With r2SCAN, we obtain for AgF₆H₄NZn₂ (Pmn2₁) a hole self-trapping energy of 1.75 eV and a depth of the self-trapped hole's level of 3.58 eV. Calculations on BH₂O₅P (P1) with r²SCAN+rVV10 yield a bulk modulus of 45 GPa.